When the reaction GeH2(g) → GeH2* (addition to dangling bonds; the Ge atom bridges the two sites) at neighbouring atoms of two dimers in one row (bare Si and bare Si) on 2×1 reconstruction of the clean Si(001) surface (2.36 nm² simulation cell) is calculated with transition-state theory on rev-vdW-DF2//r²SCAN+rVV10 (remark: r2SCAN+rVV10 missed its lab check on barriers; a barrierless path may exist; a lower path may exist; a state with two lone dangling bonds may have a lower, spin-polarized form), the log10(k/s⁻¹) from the adsorbed state at 400 °C is 6.8, the log10(k/s⁻¹) from the adsorbed state at 600 °C is 8.2, the log10(k/s⁻¹) from the adsorbed state at 800 °C is 9.0 and the log10(k/s⁻¹) from the adsorbed state at 1000 °C is 9.6.

We ran transition-state theory on RPBE//r²SCAN+rVV10 on the reaction O-H* + (O)2MoCl3* → (O)3MoCl2* + HCl (later ligand exchange; following O-H* + MoCl5 → O-MoCl4* + HCl and then O-H* + O-MoCl4* → (O)2MoCl3* + HCl; the grafted Mo is bonded to two O of the surface) on OH-covered a-SiO2 with 4.1 OH nm⁻² (1.45 nm² simulation cell) (remark: r2SCAN+rVV10 missed its lab check on barriers; one patch of a glass that a learned potential made; the products lie above the transition state) and found that its log10 k (k in s⁻¹) at 100 °C is 0.6, its log10 k (k in s⁻¹) at 200 °C is 2.9, its log10 k (k in s⁻¹) at 300 °C is 4.4 and its log10 k (k in s⁻¹) at 400 °C is 5.5.

When the reaction SiH2Cl* → SiHCl* + H* (decomposition of an adsorbed fragment; the group's H moves to a surface Si atom that is three or more bonds from its site, and its Si atom bonds to a surface Ge atom that is two bonds from its site) at the two atoms of one dimer (Si-SiH2Cl and Si-Cl) on otherwise clean Si(001)-2×1, with one Ge atom in the nearest like top site that isn't bonded to the site (2.36 nm² cell) is calculated with transition-state theory on HSE06-D3(BJ)//r²SCAN+rVV10 (remark: r2SCAN+rVV10 missed its lab check on barriers; a bare dimer is flat rather than buckled in some state; a spin crossing wasn't calculated; a structure isn't fully relaxed), the log10 k (k in s⁻¹) at 400 °C is 6.2, the log10 k (k in s⁻¹) at 600 °C is 7.8, the log10 k (k in s⁻¹) at 800 °C is 8.7 and the log10 k (k in s⁻¹) at 1000 °C is 9.4.